Simulation summary

brookite TiO2, uniaxially strained by -0.75% along [100]; GFN1-xTB (tight binding); directionally averaged hole effective mass (harmonic mean) 2.991 m0; E_strained − E_unstrained 0.241 meV atom⁻¹; uniaxial stress (tension positive) -1.091 GPa [lab value: unstrained TiO2 (anatase, I41/amd): hole mass = 0.8 m_e]
Li2O (P42/mnm); DFT-PBEsol; directionally averaged hole effective mass (harmonic mean) 1.577 m0; Hill shear modulus 29.91 GPa; polycrystalline Young's modulus (Hill) 78.49 GPa; elastic tensor component C11 77.51 GPa; elastic tensor component C12 73.11 GPa [lab value: Li2O (Fm-3m): Young's modulus = 140 GPa (ceramic)]
Cs3Rb2CuBiSb (R3m), P = 4 GPa; BEEF-vdW; directionally averaged hole effective mass (harmonic mean) 0.977 m0
C22H12S4 (P-1); SCC-DFTB+LJ (tight binding) (remark: doubtful); directionally averaged hole effective mass (harmonic mean) 4.069 m0
SnZrGe2O8 (P-42m); DFT (r2SCAN) (remark: doubtful); directionally averaged hole effective mass (harmonic mean) 1.424 m0
LaMnSbO6 (P312); PBEsol+U (remark: doubtful); directionally averaged hole effective mass (harmonic mean) 3.625 m0
cubic CdSe (F-43m); OFR2; directionally averaged hole effective mass (harmonic mean) 0.189 m0 [lab value: CdSe (P63mc): hole mass = 0.6 m_e (density-of-states)]
Ag3HfF7 (R3m); hybrid DFT (HSE06) (remark: doubtful); directionally averaged hole effective mass (harmonic mean) 3.996 m0
HfTeHI (R3m), shear strain of +4.5% between the [1-100] and [0001] directions; r2SCAN+D3(BJ); directionally averaged hole effective mass (harmonic mean) 0.592 m0; E_strained − E_unstrained 1.645 meV atom⁻¹; shearing stress (τ) 0.549 GPa
Mg3La2O6 (R3m); DFT-PBEsol; directionally averaged hole effective mass (harmonic mean) 2.532 m0
NaNbO3 (Pm-3m), P = 2 GPa; v2-sregTM (remark: doubtful); directionally averaged hole effective mass (harmonic mean) 1.584 m0
TiGa2F8 (C2/m); DFT-PBEsol; directionally averaged hole effective mass (harmonic mean) 1.121 m0
K2ScInO4 (P-6m2), ε_biax = +2% in the (0001) plane; DFT-PBEsol (remark: doubtful); directionally averaged hole effective mass (harmonic mean) 1.268 m0
C3H5NS2 (P-1), P = 6 GPa; DFT (r2SCAN); directionally averaged hole effective mass (harmonic mean) 0.910 m0
C26H8I2F14N2O4 (P-1); rVV10 (remark: doubtful); directionally averaged hole effective mass (harmonic mean) 4.402 m0
CaSi2O5 (C2/c), on the lattice of CaGe2O5; mBJ (remark: doubtful); directionally averaged hole effective mass (harmonic mean) 3.332 m0